Computed values

| formula | space group | system | functional | remark | result |
|---|---|---|---|---|---|
| La$_{2}$TaNbO$_{8}$ | No. 5 | - | r2SCAN | - | density 6.791 g/cc; mean NN distance 1.981 Å; a-axis length 7.292 Å; unit-cell parameter b 11.49 Å; lattice constant c 5.179 Å; lattice angle β of the conventional cell 130.0 ° |
| Ba$_{2}$RuPbO$_{6}$ | No. 123 | uniaxial ε_[100] = +3.6%, ε$_{⊥}$ = 0 | SevenNet-0 (machine-learned potential) | - | strain energy per atom 9.900 meV atom⁻¹; uniaxial stress σ (positive in tension) 5.559 GPa |
| Cs2Co2As2O7 | Cm | - | PBE+U | - | magnetic moment 0.0 μB per atom |
| BaSr2Sn3O9 | P4/mmm | +0.8% biaxial strain in the (001) plane | PBEsol | - | mean atomic volume 14 Å³/atom |
| TaSiC$_{2}$ | No. 6 | - | PET-OMAD-S (machine-learned potential) | - | mean atomic volume 12 Å³/atom |
| In$_{3}$ScO$_{6}$ | No. 148 | R$\bar{3}$ ordering, 50% unlike pairs | SCAN | doubtful: it includes the strain energy of another functional's geometry | energy relative to the R3 ordering 1.249 meV atom⁻¹ |
| chalcopyrite CuGaTe$_{2}$ | - | -1.6% (001) biaxial strain | PET-OMAD-S (machine-learned potential) | - | strain energy per atom 2.758 meV atom⁻¹; average in-plane normal stress (+ tensile, − compressive) -1.054 GPa |
| Hf2CN | R-3m | +2% biaxial strain in the (11-20) plane | PBEsol | - | density of states N(E) averaged over approximately E$_{F}$ ± 0.2 eV 0.231 states/eV per atom; average v$_{F}$ 8.826 10⁵ m/s; strain energy per atom 16.46 meV atom⁻¹; average in-plane normal stress (+ tensile, − compressive) 11.01 GPa |